Computed values

dissociation of adsorbed CH3OH into adsorbed CH3O and H on Cl-precovered Mo(321) (7.2 Cl atoms per nm²), periodic surface cell of 1.11 square nanometres by harmonic transition-state theory on rev-vdW-DF2 (remark: this method missed its lab check on clean surfaces' barriers; any barrier to entering the layer is left out) => base-10 logarithm of the reaction probability per incident gas molecule at 300 °C, if not blocked by the layer 0.0
reaction RuCp2* → Ru(cyclo[CCHCHCHCH])(Cp)* + H* on Ru(10-15) precovered with 11.8 H per nm², periodic surface cell of 1.69 square nanometres by harmonic transition-state theory on rev-vdW-DF2 (remark: this method missed its lab check on clean surfaces' barriers; may be too fast, as any rise to the separated fragments isn't counted) => base-10 logarithm of the reaction probability per incident gas molecule at 300 °C, if not blocked by the layer 0.0
reaction Rh(C2H4)2(Cp)* → Rh(C2H4)2* + (Cp)* on Rh(211) precovered with 1.7 (Cp) per nm², periodic surface cell of 1.78 square nanometres by harmonic transition-state theory on rev-vdW-DF2 (remark: this method missed its lab check on clean surfaces' barriers; the saddle has no imaginary mode on a rigid slab; the search may have missed a lower arrangement of the layer; the saddle is mainly another motion than the bond's breaking; may be too fast, as any rise to the separated fragments isn't counted) => base-10 logarithm of the reaction probability per incident gas molecule at 300 °C, if not blocked by the layer 0.0